First-principles data

Compound & Space group & Method & Theoretical minimum direct band gap [eV] \\
\hline
cubic NaBaPbNbO6 & F-43m, cubic & HSE & 3.211 \\
Na2TlBr3 & Immm & HSE & 3.984 \\